ScTa(PO4)2(SO4) (Cc); r²SCAN; E_coh (SOC): 5.83 eV per atom